Simulation summary

crystal; space group; system; functional; result
AuSrZn; P6̄m2; wavelength: 633, thickness: 10; DFT (PBEsol); "lowest principal plasma energy 4.20 eV; width of the transparency window above the lowest plasmon 0.00 eV; optical reflectance for 633 nm light 55 %; −ε1/ε2 at 633 nm 0.67; CIELAB lightness 81; a* (+ red, − green) -1"
Ba₂CdTe; Fm3̄m; -; r2SCAN+rVV10; "lowest principal plasma energy 3.68 eV; flat-surface absorptance averaged over the solar spectrum 51 %; −ε1/ε2 at 800 nm 0.76"